Computed values

## PtNi7Si8 (Cm)
MACE-MPA-0 (machine-learned potential) results
cell volume per atom: 13 Å3/atom

## ordered Ga0.75Al0.25As (Pm), ε_biax = +1% in the (001) plane
HSE06@PBE results
theoretical direct band gap: 1.355 eV
experiment: Ga0.75Al0.25As (alloy, F-43m): band gap 1.81 eV (film, 300 K, direct, reflectivity)

## SiSe2 (Ibam), [001] axis strained uniaxially by -3.6%
PBE+D3 results
average electron effective mass: 0.75 m_0

## CsNbWO6 (Imma), +3% biaxial strain in the (100) plane
DFT-r2SCAN results
hole conductivity effective mass (directional harmonic mean): 1.628 m_0
E_strain: 23.70 meV per atom
mean in-plane stress σ_∥ (positive = tensile): 7.875 GPa

## ordered In0.5Ga0.5P (Cm)
DFT-PBE results
min. P–1NN distance: 2.362 angstrom
maximum first-shell P–neighbour separation r_max: 2.567 angstrom

## PbHgSeTe (R3m)
PET-MAD-S 1.6 (machine-learned potential) results
lowest optical-branch frequency at the BZ center (negative for an imaginary mode): 16.18 1/cm

## alpha-SnS (Pnma), -1.2% biaxial strain in the (100) plane
HSE06@PBE results
theoretical energy band gap: 1.2 eV
experiment: unstrained SnS (Pnma): band gap 1.08 eV (300 K, optical absorption)

## ordered Ta0.5Nb0.5C (R-3m), [0001] axis strained uniaxially by +0.75%
MACE-MPA-0 (machine-learned potential) results
E_strain: 0.823 meV per atom
uniaxial stress (+ tensile, − compressive): 3.108 GPa